Q: What does r2SCAN give for CaNi4GeP2 (P4/mmm)?
A: The reflectivity (450 nm) is 39 %, the reflectivity (550 nm) is 48 %, the reflectivity (633 nm) is 48 % and the reflectivity (650 nm) is 48 %.

Q: What does r2SCAN+rVV10 give for Ba2Ge2Bi (P4/mbm)?
A: The reflectivity (450 nm) is 45 %, the reflectivity (550 nm) is 52 %, the reflectivity (633 nm) is 52 % and the reflectivity (650 nm) is 52 %.

Q: What does r2SCAN give for FePd5 (P-62m)?
A: The reflectivity (450 nm) is 63 %, the reflectivity (550 nm) is 64 %, the reflectivity (633 nm) is 66 % and the reflectivity (650 nm) is 66 %.

Q: What does r2SCAN give for Nb5Ag (Cmmm)?
A: The reflectivity (450 nm) is 56 %, the reflectivity (550 nm) is 63 %, the reflectivity (633 nm) is 66 % and the reflectivity (650 nm) is 67 %.

Task: estimate the r2SCAN result for Nb3VB7 (Cmcm).
Answer: reflectivity (450 nm) 52 %, reflectivity (550 nm) 58 %, reflectivity (633 nm) 59 % and reflectivity (650 nm) 60 %

Task: estimate the r2SCAN result for HfNi3Pt4 (I4/mmm).
Answer: reflectivity (450 nm) 58 %, reflectivity (550 nm) 55 %, reflectivity (633 nm) 55 % and reflectivity (650 nm) 56 %

Q: What does r2SCAN+rVV10 give for MgInAs (R-3m)?
A: The reflectivity (450 nm) is 51 %, the reflectivity (550 nm) is 52 %, the reflectivity (633 nm) is 49 % and the reflectivity (650 nm) is 50 %.

Task: estimate the r2SCAN result for TiRuPtGa (I-4m2).
Answer: reflectivity (450 nm) 56 %, reflectivity (550 nm) 52 %, reflectivity (633 nm) 52 % and reflectivity (650 nm) 52 %

Task: estimate the r2SCAN result for TiV4Mo3 (P4/mmm).
Answer: reflectivity (450 nm) 55 %, reflectivity (550 nm) 58 %, reflectivity (633 nm) 59 % and reflectivity (650 nm) 59 %

Q: What does r2SCAN give for Rh4Al (I4/m)?
A: The reflectivity (450 nm) is 70 %, the reflectivity (550 nm) is 72 %, the reflectivity (633 nm) is 74 % and the reflectivity (650 nm) is 74 %.

Q: What does r2SCAN give for NbNi5Ga4 (P4/mmm)?
A: The reflectivity (450 nm) is 45 %, the reflectivity (550 nm) is 43 %, the reflectivity (633 nm) is 46 % and the reflectivity (650 nm) is 47 %.

Q: What does r2SCAN give for CaPd2Al4 (P42/mnm)?
A: The reflectivity (450 nm) is 59 %, the reflectivity (550 nm) is 65 %, the reflectivity (633 nm) is 67 % and the reflectivity (650 nm) is 67 %.